Simulation summary

Formula  Symmetry  System  Functional  Remark  A<sub>iso</sub>(⁶⁹Ga) [MHz]  Dipolar hyperfine coupling T(⁶⁹Ga) (A∥ = A<sub>iso</sub> + 2T) [MHz]
wurtzite GaN  P63mc  Li on Ga's site next to interstitial F, charge -2, spin 1/2, about Cs symmetry, nucleus: Ga with 4 N at 1.88 to 1.97 Å, 1.88 Å from the atom with the most spin  DD-PBE0 on HSE06 geometries  the isotropic part lacks core polarization  -95.5  2.41
β-Ga2O3  C2/m  S on O's site next to a vacancy of O, charge +1, spin 1/2, on the O site with 3 Ga at a mean 1.91 Å and the O site with 3 Ga at a mean 1.91 Å, about C1 symmetry, nucleus: Ga with 5 O at 1.90 to 2.02 Å, 3.54 Å from the atom with the most spin  DD-PBE0 on HSE06 geometries  this charge is never the stable one; the isotropic part lacks core polarization  98.6  6.53